[LAK on r2SCAN+rVV10 geometries] substitutionally V-doped HfS2 (P-3m1, 11.1% of Hf sites, 1.7×10²¹ cm⁻³), bulk layered crystal, periodic array of neutral dopants, at the undoped r2SCAN+rVV10 lattice, no spin-orbit coupling (remark: not checked against measurements; the valence band edge is ill-defined): calculated mean energy of the second-lowest majority-spin impurity band in the gap (above the valence band edge) = 0.82 eV, calculated bottom of the second-lowest majority-spin impurity band in the gap (above the valence band edge) = 0.73 eV, calculated top of the second-lowest majority-spin impurity band in the gap (above the valence band edge) = 0.85 eV, filling of the second-lowest majority-spin impurity band in the gap = 0.0 %, share on V of the second-lowest majority-spin impurity band in the gap = 81 %, share on V's neighbors of the second-lowest majority-spin impurity band in the gap = 9 %
[r2SCAN] InAlP2:O (space group P-4m2) with O substituting 3.12% of P, [O_P] = 6.8×10²⁰ cm⁻³, ordered alloy, periodic array of neutral dopants, at the undoped r2SCAN lattice, no spin-orbit coupling (remark: not checked against measurements): calculated mean energy of the second-lowest majority-spin impurity band in the gap (above the valence band edge) = 1.95 eV, calculated bottom of the second-lowest majority-spin impurity band in the gap (above the valence band edge) = 1.85 eV, calculated top of the second-lowest majority-spin impurity band in the gap (above the valence band edge) = 2.10 eV, filling of the second-lowest majority-spin impurity band in the gap = 0.0 %, share on O of the second-lowest majority-spin impurity band in the gap = 4 %, share on O's neighbors of the second-lowest majority-spin impurity band in the gap = 49 %
[TASK on r2SCAN geometries] rutile GeO2 (P42/mnm) with Mo on 6.25% of the Ge sites (2.2×10²¹ cm⁻³), periodic array of neutral dopants, at the undoped r2SCAN lattice, no spin-orbit coupling (remark: not checked against measurements): calculated mean energy of the second-lowest majority-spin impurity band in the gap (above the valence band edge) = 2.30 eV, calculated bottom of the second-lowest majority-spin impurity band in the gap (above the valence band edge) = 2.23 eV, calculated top of the second-lowest majority-spin impurity band in the gap (above the valence band edge) = 2.37 eV, filling of the second-lowest majority-spin impurity band in the gap = 100 %, share on Mo of the second-lowest majority-spin impurity band in the gap = 70 %, share on Mo's neighbors of the second-lowest majority-spin impurity band in the gap = 21 %